First-principles data

Q: What does HSE give for trigonal Zn2Cd4S3Te3 (space group P3m1, no. 156)?
A: The theoretical largest energy gap near the Fermi level is 0.992 eV and the theoretical occupied-unoccupied gap is 0.992 eV.

Q: What does r²SCAN give for the point defect Br(Cl) (2-fold site) in monoclinic iodine chloride (space group Cm, no. 8) (substituted fraction x = 1/16)?
A: The theoretical largest energy gap near the Fermi level is 2.300 eV and the theoretical occupied-unoccupied gap is 2.300 eV.

Task: estimate the B3LYP result for Ga substituting for Ge in In2Ge2O7 (space group Fd-3m) (1 in 8) (remark: doubtful: the cell isn't fully relaxed).
Answer: theoretical largest energy gap near the Fermi level 2.182 eV, theoretical occupied-unoccupied gap 0.000 eV, total spin moment per cell 1 μ_B and largest on-site spin moment 0.179 μ_B
Measurements on undoped In2Ge2O7 (C2/m) find a band gap of 4.43 eV.

Task: estimate the r²SCAN result for the point defect V(N)^× (next to 3 In, 2 Sc and 1 Y) in monoclinic YScIn2N4 (yttrium scandium indium nitride) (space group P2/m, no. 10) (32 atoms per supercell).
Answer: theoretical largest energy gap near the Fermi level 1.084 eV and theoretical occupied-unoccupied gap 0.000 eV